gaseous MoCl5(SMe), name: pentachloro(methanethiolato)molybdenum by ωB97M-V//ωB97X-D3(BJ) (remark: not checked against measurements; far from the other functionals; spin-contaminated) -> VIE 9.18 eV, vertical photodetachment energy of the anion 4.90 eV
gaseous SrMe2, name: dimethylstrontium by CCSD(T)//ωB97X-D3(BJ) (remark: not checked against measurements) -> VIE 7.13 eV, adiabatic ionization energy 6.64 eV, vertical electron affinity (VEA) 0.66 eV, adiabatic EA 0.74 eV, vertical photodetachment energy of the anion 0.75 eV
gaseous AsH2(CF3), name: (trifluoromethyl)arsine by ωB97M-V//ωB97X-D3(BJ) -> VIE 10.85 eV, adiabatic ionization energy 10.06 eV
gaseous Ga(NHMe), name: (methylamido)gallium by CCSD(T)//ωB97X-D3(BJ) -> VIE 8.58 eV
gaseous SiH2(SiMe3), name: dihydrido(trimethylsilyl)silicon by PBE0-D3(BJ)//ωB97X-D3(BJ) (remark: not checked against measurements) -> VIE 7.76 eV, vertical electron affinity (VEA) 0.85 eV, adiabatic EA 1.46 eV, vertical photodetachment energy of the anion 2.08 eV
gaseous GeCl3(NHMe), name: trichloro(methylamino)germane by B2GP-PLYP-D3(BJ)//ωB97X-D3(BJ) (remark: not checked against measurements) -> VIE 9.86 eV, adiabatic ionization energy 9.05 eV, adiabatic EA 1.38 eV, vertical photodetachment energy of the anion 3.21 eV
gaseous HfCpH3, name: (cyclopentadienyl)trihydridohafnium by B2GP-PLYP-D3(BJ)//ωB97X-D3(BJ) (remark: not checked against measurements) -> VIE 9.78 eV, adiabatic ionization potential with rearrangement of the cation 7.95 eV, vertical electron affinity (VEA) 0.07 eV, adiabatic EA 0.29 eV, vertical photodetachment energy of the anion 0.50 eV
gaseous PbH2, name: lead dihydride by PBE0-D3(BJ)//ωB97X-D3(BJ) (remark: not checked against measurements) -> VIE 8.95 eV, adiabatic ionisation potential (AIP) for forming the cation as weakly bound fragments 6.77 eV, vertical electron affinity (VEA) 1.02 eV, adiabatic EA 1.06 eV, vertical photodetachment energy of the anion 1.05 eV
gaseous LuOCl, name: chlorooxolutetium by PBE0-D3(BJ)//ωB97X-D3(BJ) (remark: not checked against measurements) -> VIE 9.08 eV, adiabatic ionization energy 8.63 eV, vertical electron affinity (VEA) 1.63 eV, adiabatic EA 1.72 eV, vertical photodetachment energy of the anion 1.80 eV
gaseous Co(MeCp), name: (methylcyclopentadienyl)cobalt by r2SCAN-D4//ωB97X-D3(BJ) -> VIE 6.51 eV, adiabatic ionization energy 6.50 eV
gaseous SiEt(NMe2)2, name: bis(dimethylamido)(ethyl)silicon by PBE0-D3(BJ)//ωB97X-D3(BJ) (remark: not checked against measurements) -> VIE 6.28 eV, adiabatic ionization energy 5.16 eV, vertical electron affinity (VEA) 0.06 eV, adiabatic EA 0.84 eV, vertical photodetachment energy of the anion 1.42 eV
gaseous SO2F, name: fluorodioxosulfur by CCSD(T)//ωB97X-D3(BJ) (remark: not checked against measurements) -> VIE 11.72 eV, adiabatic ionization energy 10.56 eV, vertical electron affinity (VEA) 3.04 eV, vertical photodetachment energy of the anion 4.47 eV
gaseous Fe(CO)3, name: tricarbonyliron by B2GP-PLYP-D3(BJ)//ωB97X-D3(BJ) (remark: not checked against measurements; spin-contaminated) -> VIE 7.74 eV
gaseous Ru(C6H6), name: (benzene)ruthenium by ωB97M-V//ωB97X-D3(BJ) (remark: not checked against measurements) -> VIE 6.17 eV, adiabatic ionization energy 6.14 eV, vertical electron affinity (VEA) 0.21 eV, vertical photodetachment energy of the anion 0.21 eV
gaseous WF3Cl, name: chlorotrifluorotungsten by PBE0-D3(BJ)//ωB97X-D3(BJ) (remark: not checked against measurements; a ground state's spin is unsure) -> VIE 9.29 eV, adiabatic ionization energy 8.37 eV, vertical electron affinity (VEA) 1.74 eV, adiabatic EA 2.28 eV
gaseous Si(CH2tBu)Cl3, name: trichloro(neopentyl)silane by B2GP-PLYP-D3(BJ)//ωB97X-D3(BJ) (remark: not checked against measurements) -> VIE 10.58 eV, adiabatic ionization energy 9.75 eV, vertical photodetachment energy of the anion 2.47 eV
gaseous TaCl5(PH3), name: pentachloro(phosphine)tantalum by PBE0-D3(BJ)//ωB97X-D3(BJ) (remark: not checked against measurements) -> VIE 10.21 eV, vertical electron affinity (VEA) 2.03 eV, adiabatic EA 2.34 eV, vertical photodetachment energy of the anion 2.68 eV
gaseous Ti(vinyl)(OMe)3, name: trimethoxo(vinyl)titanium by r2SCAN-D4//ωB97X-D3(BJ) (remark: not checked against measurements) -> VIE 8.73 eV, adiabatic ionization energy 7.80 eV, adiabatic EA 0.36 eV, vertical photodetachment energy of the anion 0.98 eV
gaseous As(SiH3), name: (silyl)arsenic by ωB97M-V//ωB97X-D3(BJ) (remark: not checked against measurements) -> VIE 9.06 eV, adiabatic ionization potential with rearrangement of the cation 8.22 eV, vertical electron affinity (VEA) 1.43 eV, adiabatic EA 1.57 eV, vertical photodetachment energy of the anion 1.67 eV
gaseous SiH3Me, name: methylsilane by CCSD(T)//ωB97X-D3(BJ) (remark: not checked against measurements) -> VIE 11.76 eV, adiabatic ionization energy 10.47 eV
gaseous AlMe2(NEt2), name: (diethylamido)dimethylaluminium by B2GP-PLYP-D3(BJ)//ωB97X-D3(BJ) -> VIE 7.97 eV
gaseous NiCl2(AsH3), name: (arsine)dichloronickel by r2SCAN-D4//ωB97X-D3(BJ) (remark: not checked against measurements) -> VIE 9.15 eV, adiabatic ionization energy 8.79 eV, vertical electron affinity (VEA) 2.16 eV, adiabatic EA 2.36 eV, vertical photodetachment energy of the anion 2.58 eV
gaseous SiH3CH2SiH2Me, name: 1,3-disilabutane by r2SCAN-D4//ωB97X-D3(BJ) (remark: this method's mean absolute error is over its lab check's limit) -> VIE 10.27 eV
gaseous V(NMe2)3, name: tris(dimethylamido)vanadium by ωB97M-V//ωB97X-D3(BJ) (remark: not checked against measurements) -> VIE 6.67 eV, adiabatic ionization energy 6.05 eV, adiabatic EA 0.65 eV, vertical photodetachment energy of the anion 1.20 eV